Calculated properties

Calculations on chalcopyrite AgAlTe₂ ((110) in-plane biaxial strain of +0.8%) with r2SCAN (remark: without LO-TO splitting) yield a highest phonon wavenumber at q = 0 (without LO–TO splitting) of 311 cm⁻¹.

With r2SCAN, we obtain for Ca2CuO3 (Immm) (+1.5% uniaxial strain along [001]) a mean density of states in a window of roughly ±0.2 eV centred on EF of 0.120 states/eV per atom, a strain energy of 1.763 meV atom⁻¹ and a uniaxial stress (tension positive) of 3.035 GPa.

With DD-RSH-CAM, we obtain for RbNaS (F4̄3m) a calculated band gap of 4.13 eV.

Calculations on CdI2-type HfSe₂ (uniaxial strain ε = -1.6% along [11̄00]) with rev-vdW-DF2 (remark: without LO-TO splitting) yield a highest phonon wavenumber at q = 0 (without LO–TO splitting) of 227 cm⁻¹.

Calculations on In2Ga3P2As3 (Imm2) (+2% biaxial strain in the (001) plane) with HSE06 yield a V/N of 24.5 Å^3/atom.

Calculations on MgCd₂BiClI₂ (Pm) with r2SCAN yield a hole effective mass mh* harmonically averaged over directions of 0.186 m₀.

With LDA, we obtain for Rb₂PdH₆ (Fm3̄m) an arithmetic mean of the Voigt and Reuss shear moduli of 7.80 GPa, a Hill-averaged Young's modulus of 20.48 GPa, an elastic tensor component C11 of 28.02 GPa, an elastic tensor component C12 of 13.37 GPa and an elastic tensor component C44 of 8.13 GPa.

With r2SCAN, we obtain for SrCaRu2P2 (Imma) a V/N of 23.0 Å^3/atom.

Calculations on AgAlSeS (I2₁2₁2₁) with rMS-RPBEl yield a V/N of 23.3 Å^3/atom.

With evGW0@PBEsol, we obtain for CaGeS₂ (Pm) a calculated band gap of 0.96 eV.

Calculations on Ru₃Zn₂Si (P2/m) with LDA (VWN) yield a calculated band gap of 0.00 eV.

With PBEsol, we obtain for Ga2Al2B3Sb7 (I-4m2) a softest optical mode frequency at q = 0 (negative if unstable) of 37.43 cm⁻¹, an average κL at 300 K of 21.59 W m-1 K-1, a 300 K lattice thermal conductivity (LTC) transverse to the c axis of 26.40 W m-1 K-1 and an orientation-averaged phonon thermal conductivity at 300 K for isotopically pure material of 22.41 W m-1 K-1.

With PBEsol, we obtain for W2IrRu (I4/mmm) (on the lattice of W2IrCo) a calculated band gap of 0.00 eV.

With PBEsol, we obtain for Sr₂CuGa (R3m) a compression modulus of 22 GPa.

Calculations on TiRhCuAl (F4̄3m) with BEEF-vdW yield a softest optical mode frequency at q = 0 (negative if unstable) of 117.2 cm⁻¹.

With r2SCAN, we obtain for SrLuAgS₃ (Cmcm) a me* of 0.64 m₀.

With PBEsol+SOC, we obtain for CsNdS2 (P63/mmc) a total magnetic moment per atom of 0.74 Bohr magnetons per atom.

Calculations on HfSnO₄ (Cmmm) ((001) in-plane biaxial strain of -0.5%) with r2SCAN yield a lattice parameter along the a axis of 6.735 Å, a b-axis lattice constant of 6.785 Å, a c of 3.208 Å, a crystallographic density Dx of 8.182 g/cm³, a nearest-neighbor distance averaged over all atoms of 2.064 Å and a minimum first-shell distance around O of 2.057 Å.

With r2SCAN, we obtain for Nb₃Sc₂Zn (P4/mmm) (remark: without LO-TO splitting) a highest phonon wavenumber at q = 0 (without LO–TO splitting) of 216 cm⁻¹.

With r2SCAN, we obtain for BePbSb₂ (I4̄2d) a V/N of 29.3 Å^3/atom.

With HSE06, we obtain for Cd₃Se₂Te (P3m1) ((0001) in-plane biaxial strain of -1.5%) a calculated minimum vertical band gap of 0.911 eV, a strain energy of 3.519 meV atom⁻¹ and a half-trace of the in-plane stress tensor (compression negative) of -1.225 GPa.

With r2SCAN, we obtain for Ba₂SrW₂O₉ (R3̄m) an E_form of -2.93 eV per atom.

Calculations on In2Ag2SnSb (P4mm) with LDA yield a V/N of 22.7 Å^3/atom.

With PBEsol, we obtain for InGaAlP2As (Cm) a Vickers hardness (empirical model) of 5.979 GPa, a speed of sound (longitudinal, polycrystalline) of 5.455 km/s, a polycrystalline transverse sound velocity of 3.052 km/s and a Debye temperature derived from elastic moduli of 357.3 K.